First-principles data

LiTiO₂ (space group I4₁/amd) | PBEsol, quasi-harmonic to first order | α_c (300 K, PBEsol): 17.4 ppm/K